DFT results

Within HSE06 ΔSCF on r2SCAN+rVV10 geometries, a surface Al atom (bonded to 6 O; 5.5 Å below the adsorbate-free surface's top heavy atom) beside reacted XeF2 (split into Xe (with no bond to the surface) and 2 × F (on Al)) on amorphous Al2O3 surface with F at an areal density of 7.2 atoms/nm² (surface concentration Γ = 0.90 nm⁻²) (remark: its lab check passed, but had no case like this; one small patch, and a learned potential made the glass; the surface is metastable, as it has a lower form; its calibration, in a metal, may not carry over; other products may be lower) is found to have an Al 2p3/2 BE (vs. E_vac of the adsorbate-free surface, one-point calibration to experiment) of 80.89 eV.